Within PBEsol, CdH2 (space group Pnma) (on the lattice of CaH2) is found to have an average nearest-neighbour interatomic distance of 1.812 angstrom and an average Cd-site bond length (9 nearest neighbors) of 2.436 angstrom.
Within PBEsol, V₅Te₄ (space group I4/m) (+0.75% shear deformation between [001] and [110]) is found to have an average nearest-neighbour interatomic distance of 2.623 angstrom, a min. Te–1NN distance of 2.733 angstrom and a distance from Te to its farthest first-shell neighbor of 2.807 angstrom.
Within HSE06, AgYF4 (space group P4/mmm) (on the lattice of AgSbF4) is found to have an average nearest-neighbour interatomic distance of 2.353 angstrom and an average Y-site bond length (8 nearest neighbors) of 2.305 angstrom.
Within r2SCAN, Hf₁₀Al₆N (space group P3̄1m) (in the unit cell of Hf₁₀Ga₆N) is found to have an average nearest-neighbour interatomic distance of 2.576 angstrom and an average Al-site bond length (12 nearest neighbors) of 2.987 angstrom.
HgSbP (space group R3m) (in the unit cell of HgAsP) was studied in PBEsol, where its average nearest-neighbour interatomic distance equals 2.748 angstrom and its average Sb-site bond length (3 nearest neighbors) equals 2.521 angstrom.
Ti₈Fe₆IrPt (space group I4/mmm) (-3% biaxial strain in (110), no Poisson relaxation) was studied in r2SCAN, where its average nearest-neighbour interatomic distance equals 2.506 angstrom, its min. Fe–1NN distance equals 2.475 angstrom and its distance from Fe to its farthest first-shell neighbor equals 2.521 angstrom.
SrCu₂O₃ (space group Pmmn) (+1.6% biaxial strain in (010), no Poisson relaxation) was studied in PBEsol, where its average nearest-neighbour interatomic distance equals 2.010 angstrom, its min. O–1NN distance equals 1.884 angstrom and its distance from O to its farthest first-shell neighbor equals 1.993 angstrom.
Lu₃ScHfN₄ (space group Cm) (+1.5% shear deformation between [010] and [100]) was studied in r2SCAN, where its average nearest-neighbour interatomic distance equals 2.228 angstrom, its min. Sc–1NN distance equals 2.181 angstrom and its distance from Sc to its farthest first-shell neighbor equals 2.430 angstrom.